First-principles data

rhombohedral CaMgAsI [R-3m, #166], fixed CaMgSbI cell | rVV10 (remark: without LO-TO splitting) | highest phonon wavenumber at q = 0 (without LO–TO splitting) 268 1/cm
BaY2Si6 [R-3m] | sX-LDA | theoretical energy gap 0.00 eV